[r²SCAN] Zr8Rh2FeNi (P4212), 2 + 2 superlattice: near-Fermi-level density of states (DOS, window half-width ≈ 0.4 eV) = 1.116 states/eV per atom
[LDA] Hf4CuZnGa2 (R-3m, #166): near-Fermi-level density of states (DOS, window half-width ≈ 0.4 eV) = 0.658 states/eV per atom
[HSE12s] InSn (P4/nmm, #129), (2+2) SL: near-Fermi-level density of states (DOS, window half-width ≈ 0.4 eV) = 0.434 states/eV per atom
[LDA] ZnCdS2 (P4/mmm), 3 + 3 superlattice: near-Fermi-level density of states (DOS, window half-width ≈ 0.4 eV) = 0.303 states/eV per atom
[PBEsol] Nb6AlSb (Pm-3, #200), (1+1) SL: near-Fermi-level density of states (DOS, window half-width ≈ 0.4 eV) = 1.102 states/eV per atom
[rev-vdW-DF2] HfInN2 (P4/mmm, #123), (1+1) SL: near-Fermi-level density of states (DOS, window half-width ≈ 0.4 eV) = 0.276 states/eV per atom
[WC] Zr2B (R-3m): near-Fermi-level density of states (DOS, window half-width ≈ 0.4 eV) = 0.696 states/eV per atom
[r²SCAN] BiInP2 (R3m, #160): near-Fermi-level density of states (DOS, window half-width ≈ 0.4 eV) = 0.362 states/eV per atom
[HSE06] Pt2Pd2Ni2AlGa (Pmmm, #47), (1+1) SL: near-Fermi-level density of states (DOS, window half-width ≈ 0.4 eV) = 0.203 states/eV per atom, spin polarization ratio near the Fermi energy = -16.70 %, maximum atom-resolved spin moment = 0.929 μ_B
[PBEsol] Ag3Au3Sn2 (Pmm2, #25), (1+1) SL: near-Fermi-level density of states (DOS, window half-width ≈ 0.4 eV) = 0.292 states/eV per atom
[PBEsol] TiCu3 (Pmmn): near-Fermi-level density of states (DOS, window half-width ≈ 0.4 eV) = 0.589 states/eV per atom
[r²SCAN] CaLiGa3 (I-4m2, #119): near-Fermi-level density of states (DOS, window half-width ≈ 0.4 eV) = 0.329 states/eV per atom
[vdW-DF] La2CuAuIn2Ga4 (Pmm2, #25), (1+1) SL: near-Fermi-level density of states (DOS, window half-width ≈ 0.4 eV) = 0.332 states/eV per atom
[BEEF-vdW] MnCo3Al2Ga2 (P4mm), 2 + 2 superlattice: near-Fermi-level density of states (DOS, window half-width ≈ 0.4 eV) = 0.522 states/eV per atom, spin polarization ratio near the Fermi energy = -2.29 %, maximum atom-resolved spin moment = 2.454 μ_B
[r²SCAN] Hf2OsIn3 (P63/mmc): near-Fermi-level density of states (DOS, window half-width ≈ 0.4 eV) = 0.610 states/eV per atom
[HSEsol+SOC] BaMg2AuZn (I4mm, #107): near-Fermi-level density of states (DOS, window half-width ≈ 0.4 eV) = 0.567 states/eV per atom
[PBEsol] YNiPtB2C (Cmme, #67), (1+1) SL: near-Fermi-level density of states (DOS, window half-width ≈ 0.4 eV) = 0.371 states/eV per atom
[r²SCAN+rVV10] CdHgSe2 (R-3m, #166): near-Fermi-level density of states (DOS, window half-width ≈ 0.4 eV) = 0.381 states/eV per atom
[WC] BaAg2Ga (R-3m): near-Fermi-level density of states (DOS, window half-width ≈ 0.4 eV) = 0.538 states/eV per atom
[HSE06] Ti2Ni3 (I4/mmm, #139): near-Fermi-level density of states (DOS, window half-width ≈ 0.4 eV) = 0.454 states/eV per atom
[PBEsol] InGaAl2N3P (R3m, #160), (1+1) SL: near-Fermi-level density of states (DOS, window half-width ≈ 0.4 eV) = 0.138 states/eV per atom
[mBEEF] PdTeSe (P-3m1), 4 + 4 superlattice: near-Fermi-level density of states (DOS, window half-width ≈ 0.4 eV) = 0.414 states/eV per atom
[PBEsol] rock-salt TiN (Fm-3m): near-Fermi-level density of states (DOS, window half-width ≈ 0.4 eV) = 0.406 states/eV per atom
[r²SCAN] NbMoCN (P-6m2, #187), (4+4) SL: near-Fermi-level density of states (DOS, window half-width ≈ 0.4 eV) = 0.491 states/eV per atom